1. HF$_{2}$⁻-induced splitting of Si(GeH$_{3}$)$_{2}$(OH)-GeH$_{3}$ (SiGe model cluster) at its Si–Ge bond under aqueous conditions, 3 further explicit waters, etchant at 1 mol/L, associative path: ωB97M-V/SMD//B3LYP-D4 (remark: this method missed its lab check; a structure keeps a stray imaginary mode) electronic energy of the second intermediate relative to the separated reactants (with the bond broken and a new group on the center) -19.6 kJ/mol
2. H$_{3}$O⁺-mediated Si–O bond hydrolysis in Si(OSiH$_{3}$)$_{2}$(OH)–OSiH$_{3}$ (SiO$_{2}$ cluster model) in aqueous solution, 3 further explicit waters, etchant at 1 mol/L, associative path: ωB97M-V/SMD//B3LYP-D4 (remark: this method missed its lab check; a structure keeps a stray imaginary mode; probably too high, as the hydronium must stay beside the bond) electronic energy of the second intermediate relative to the separated reactants (adduct) 10.5 kJ/mol